Simulation summary

wurtzite InAs (P63mc) | DFT-r2SCAN | length of lattice vector a 4.310 Å | lattice parameter c 7.080 Å; vs experimental value: a = 4.274 Å (wurtzite)
B2 CoTi (Pm-3m, #221) | DFT-r2SCAN | length of lattice vector a 2.988 Å; vs experimental value: a = 2.994 Å (bcc, 298 K)
Ag5Pt5Sr2 (Pmmm, #47), Pt-site Au (Au(Pt)) (next to 5 Ag and 3 Pt), 1 of 10 replaced | DFT-r2SCAN | length of lattice vector a 4.514 Å | unit-cell edge length b 5.535 Å | lattice parameter c 9.589 Å | mean dopant–neighbour distance over the 8 closest atoms 2.793 Å | per-atom volume change ΔV/V0 0.789 %
Ca4MgAg (P4/mmm), Cd substituting for Ag, 1 in 4 | DFT-r2SCAN | length of lattice vector a 3.813 Å | lattice parameter c 13.71 Å | mean dopant–neighbour distance over the 8 closest atoms 3.270 Å | per-atom volume change ΔV/V0 0.764 %
Ba2Pd3Ga4Sn (C222), Al substituting for Ga (site 1 of 3), 1 in 12 | DFT-r2SCAN | length of lattice vector a 6.351 Å | unit-cell edge length b 6.389 Å | lattice parameter c 10.97 Å | mean dopant–neighbour distance over the 4 closest atoms 2.566 Å | per-atom volume change ΔV/V0 -0.033 %
Mo3W2Nb2C7 (P3m1, #156), Mo-site Ag (Ag(Mo)) (site 2 of 3), 16.7% Ag doping | DFT-r2SCAN | length of lattice vector a 2.970 Å | lattice parameter c 19.95 Å | per-atom volume change ΔV/V0 1.788 %
gamma-Nb4N3 (I4/mmm), Li substituting for Nb (5-fold site), 1 in 20 | DFT-r2SCAN | length of lattice vector a 4.383 Å | lattice parameter c 8.604 Å | mean dopant–neighbour distance over the 5 closest atoms 2.167 Å | per-atom volume change ΔV/V0 -0.695 %
Ta2Ba4O9 (P63/m, #176), Ta-site Zr (Zr(Ta)), 1 of 4 replaced | DFT-r2SCAN | length of lattice vector a 6.138 Å | lattice parameter c 16.34 Å | mean dopant–neighbour distance over the 3 closest atoms 2.001 Å | per-atom volume change ΔV/V0 0.219 %
VHf2Si2Ge (Cmmm, #65) | DFT-PBEsol | length of lattice vector a 3.766 Å | unit-cell edge length b 4.540 Å | lattice parameter c 11.12 Å | theoretical density 9.373 g cm⁻³ | average nearest-neighbor distance 2.595 Å | average distance between Hf and its 12 nearest neighbours 2.898 Å
Sc4SbS2 (P21/m, #11) | DFT-r2SCAN | length of lattice vector a 3.813 Å | unit-cell edge length b 12.37 Å | lattice parameter c 6.351 Å
AlNi4Ca2Si3 (P-4m2, #115) | DFT-r2SCAN | length of lattice vector a 3.968 Å | lattice parameter c 9.700 Å
SnCdSeTe (R3m, #160) | r2SCAN+D3(BJ) | length of lattice vector a 4.352 Å | lattice parameter c 24.42 Å | theoretical density 5.444 g cm⁻³ | average nearest-neighbor distance 2.761 Å | mean interlayer spacing ⟨d⟩ 8.140 Å
Ni6Ti5Mg (C2/m, #12) | DFT-r2SCAN | length of lattice vector a 7.396 Å | unit-cell edge length b 12.68 Å | lattice parameter c 4.225 Å
FeMo2Ta3 (P4/mmm, #123) | DFT-r2SCAN | length of lattice vector a 3.186 Å | lattice parameter c 9.440 Å | theoretical density 13.70 g cm⁻³ | average nearest-neighbor distance 2.737 Å | shortest interatomic contact 2.711 Å
ScHfIr2, (100) film, about 9 Å thick ({110} on the underlying cubic axes) | DFT-PBEsol | length of lattice vector a 4.389 Å | unit-cell edge length b 6.914 Å | average nearest-neighbor distance 2.723 Å | thickness between the outermost atoms 7.054 Å
NiPt2Co3Fe6 (P4mm, #99) | DFT-PBEsol | length of lattice vector a 2.686 Å | lattice parameter c 19.58 Å
Pt3CoSc2Si4 (P-4m2, #115) | DFT-r2SCAN | length of lattice vector a 3.851 Å | lattice parameter c 10.45 Å
Ti3FeAl3Si2 (P31m), Ni substituting for Si, 1 in 6 | DFT-r2SCAN | length of lattice vector a 6.341 Å | lattice parameter c 3.756 Å | mean dopant–neighbour distance over the 9 closest atoms 2.565 Å | per-atom volume change ΔV/V0 -0.745 %
NiSe5SF2 (P1, #1) | rev-vdW-DF2 (remark: doubtful) | length of lattice vector a 4.095 Å
In3Ga3P2As4 (P1) | DFT-r2SCAN | length of lattice vector a 4.108 Å | unit-cell edge length b 7.135 Å | lattice parameter c 10.91 Å
beta-cristobalite SiO2 (I-42d, #122), Si-site Zn (Zn(Si)), 1 of 8 replaced | DFT-HSE06 | length of lattice vector a 4.924 Å | lattice parameter c 7.723 Å | mean dopant–neighbour distance over the 4 closest atoms 1.894 Å | per-atom volume change ΔV/V0 1.552 %
NbMo2Si6 (C222) | DFT-r2SCAN | length of lattice vector a 4.684 Å | unit-cell edge length b 8.055 Å | lattice parameter c 6.535 Å
Nb2Se, Nb-site Sb (Sb(Nb)) (13-fold site) in a sheet, 1 of 16 replaced | DFT-r2SCAN | length of lattice vector a 3.435 Å | thickness between the outermost atoms 7.191 Å | mean dopant–neighbour distance over the 13 closest atoms 3.064 Å | relative change in area per atom 2.525 %
Mo13Ti3 (Amm2, #38), Mo-site Nb (Nb(Mo)) (site 6 of 7), 1 of 26 replaced | DFT-r2SCAN | length of lattice vector a 6.305 Å | unit-cell edge length b 8.911 Å | lattice parameter c 8.928 Å | mean dopant–neighbour distance over the 8 closest atoms 2.749 Å | per-atom volume change ΔV/V0 0.450 %